Relaxed structures from a DFT study of Mg on In's site next to P on In's site in InP (F-43m)

They can include metastable forms, forms that only their symmetry keeps from distorting, and reference structures, such as a clean host or a free molecule. Many lattices were held, and may come from another functional. Learned potentials proposed many of the starting structures, and made any amorphous part.

A supercell with the defect (106 In, 1 Mg and 109 P atoms, charge -1), relaxed in r2SCAN:
216
Lattice="0 0 17.7201 0 17.7203 0 -17.7203 0 0" pbc="T T T"
In -2.86 2.866 0.05
In -8.869 2.953 0.002
In -11.824 5.9 0.004
In -14.766 8.849 0.005
In -8.862 8.856 -0.002
In -14.856 2.932 0.108
In -14.824 14.846 0.055
P -16.403 1.321 1.303
P -1.402 16.322 1.308
P -10.345 1.479 1.478
P -4.45 1.467 1.472
P -13.284 4.433 1.493
P -7.379 4.429 1.471
P -1.429 4.41 1.496
P -16.243 7.379 1.481
P -10.337 7.383 1.478
P -4.42 7.367 1.477
P -13.291 10.341 1.473
P -7.386 10.333 1.48
P -1.479 10.327 1.477
P -16.251 13.272 1.465
P -10.352 13.3 1.478
P -4.447 13.275 1.478
P -7.392 16.243 1.477
P -13.312 16.292 1.507
In -14.832 0.147 2.884
In -2.884 0.066 2.91
In -17.583 2.894 2.88
In -2.929 5.882 2.939
In -5.893 8.854 2.947
In -8.864 11.825 2.948
In -2.946 11.817 2.945
In -17.659 14.832 2.904
In -11.834 14.788 2.945
In -5.903 14.776 2.948
In -8.868 0.007 2.951
In -11.809 2.967 2.964
In -5.909 2.957 2.957
In -14.754 5.914 2.962
In -8.849 5.911 2.951
In -17.714 8.853 2.953
In -11.808 8.87 2.954
In -14.763 11.812 2.955
P -13.285 1.491 4.436
P -7.381 1.472 4.43
P -1.428 1.513 4.412
P -16.229 4.436 4.433
P -10.321 4.439 4.438
P -4.424 4.43 4.428
P -13.281 7.399 4.439
P -7.373 7.388 4.432
P -1.474 7.377 4.427
P -16.246 10.342 4.43
P -10.332 10.348 4.433
P -4.422 10.341 4.426
P -13.291 13.296 4.429
P -7.379 13.299 4.427
P -1.462 13.348 4.369
P -10.342 16.247 4.427
P -16.212 16.292 4.406
P -4.372 16.261 4.37
In -17.718 0.003 5.896
In -11.819 0.007 5.901
In -14.757 2.966 5.914
In -8.851 2.955 5.912
In -2.934 2.952 5.892
In -17.714 5.9 5.901
In -11.809 5.912 5.913
In -5.898 5.908 5.908
In -14.766 8.869 5.913
In -8.856 8.864 5.904
In -2.948 8.856 5.901
In -11.813 11.822 5.909
In -5.906 11.813 5.901
In -0.006 11.845 5.876
In -14.773 14.787 5.887
In -8.863 14.774 5.902
In -2.942 14.78 5.892
In -5.875 17.716 5.878
P -16.242 1.48 7.379
P -10.334 1.478 7.385
P -4.42 1.477 7.37
P -13.282 4.44 7.399
P -7.374 4.432 7.388
P -1.47 4.428 7.383
P -16.242 7.385 7.385
P -10.33 7.39 7.391
P -4.421 7.384 7.385
P -13.288 10.348 7.39
P -7.381 10.34 7.385
P -1.47 10.349 7.365
P -16.242 13.299 7.367
P -10.336 13.3 7.386
P -4.424 13.297 7.365
P -13.292 16.248 7.378
P -1.475 16.249 7.38
P -7.372 16.251 7.368
In -2.956 11.812 8.85
In -14.766 0.008 8.858
In -8.86 -0.001 8.863
In -2.949 0.009 8.861
In -5.896 2.949 8.858
In -17.714 2.952 8.868
In -11.808 2.954 8.87
In -14.773 5.907 8.877
In -8.857 5.904 8.867
In -2.946 5.901 8.863
In -11.817 8.862 8.867
In -5.902 8.858 8.86
In -0.003 8.859 8.861
In -14.773 11.825 8.859
In -8.862 11.818 8.86
In -11.822 14.774 8.859
In -5.907 14.767 8.851
In -0.002 14.765 8.851
P -13.29 1.479 10.34
P -7.382 1.477 10.339
P -1.476 1.477 10.339
P -10.333 4.433 10.349
P -4.422 4.422 10.34
P -13.289 7.388 10.348
P -7.38 7.384 10.34
P -1.463 7.365 10.348
P -16.242 10.337 10.337
P -10.337 10.341 10.34
P -4.426 10.333 10.335
P -13.296 13.3 10.343
P -7.386 13.294 10.335
P -1.48 13.285 10.326
P -16.245 16.24 10.323
P -4.433 16.242 10.325
P -10.356 16.252 10.349
P -16.245 4.429 10.351
In -17.702 0.006 11.816
In -14.787 2.928 11.836
In -8.863 2.949 11.827
In -2.915 2.983 11.838
In -11.824 5.899 11.83
In -5.902 5.901 11.812
In -2.954 8.84 11.811
In -14.777 8.852 11.83
In -8.862 8.857 11.817
In -11.821 11.813 11.814
In -5.909 11.81 11.81
In -0.009 11.808 11.809
In -14.774 14.782 11.82
In -8.873 14.767 11.812
In -2.958 14.763 11.803
In -11.852 17.715 11.846
In -5.901 17.717 11.814
In -0.027 5.854 11.868
P -16.294 1.506 13.299
P -10.354 1.479 13.3
P -4.426 1.483 13.276
P -13.304 4.429 13.297
P -7.374 4.424 13.3
P -16.239 7.36 13.3
P -10.336 7.382 13.297
P -4.423 7.364 13.302
P -13.295 10.343 13.299
P -7.387 10.335 13.294
P -1.476 10.321 13.285
P -16.244 13.284 13.282
P -10.356 13.298 13.297
P -4.435 13.284 13.284
P -7.395 16.244 13.283
P -1.487 16.243 13.266
P -1.419 4.335 13.38
P -13.356 16.266 13.356
In -2.912 5.865 14.746
In -0.016 14.761 14.749
In -8.868 0.003 14.766
In -2.951 0.01 14.768
In -14.844 0.095 14.808
Mg -17.671 2.881 14.848
In -11.845 2.949 14.783
In -5.887 2.947 14.776
In -14.795 5.867 14.817
In -8.861 5.898 14.771
In -5.909 8.845 14.764
In 0.001 8.839 14.766
In -11.819 8.857 14.771
In -14.776 11.819 14.776
In -8.873 11.813 14.764
In -2.964 11.791 14.754
In -11.835 14.781 14.777
In -5.926 14.756 14.754
P -7.388 1.479 16.242
P -16.253 4.378 16.25
P -10.344 4.427 16.244
P -13.29 7.38 16.242
P -1.472 7.368 16.248
P -16.243 10.326 16.242
P -4.436 10.323 16.243
P -7.397 13.284 16.242
P -1.49 13.268 16.227
P -10.343 16.249 16.247
P -4.45 16.231 16.223
P -13.323 1.512 16.29
P -4.35 4.361 16.262
P -7.369 7.362 16.254
P -10.353 10.348 16.251
P -13.354 13.351 16.263
P -16.429 16.346 16.339
P -1.331 1.28 16.353
P -0.793 16.942 16.959
In -11.835 0.01 17.713
In -17.686 5.874 17.698
In -5.862 5.864 17.708
In -2.949 8.843 17.713
In -11.846 11.845 17.713
In -5.917 11.802 17.711
In -0.018 11.798 17.701
In -2.98 14.743 17.702
In -8.87 14.767 17.718
In -5.917 17.702 17.702
